First-principles data

With LDA, we obtain for BeMg4O25Si10 (Cmme, orthorhombic) a volumetric mass density of 2.36 g/cm^3 and an E_hull (compound itself excluded from the hull) of 51 meV/atom.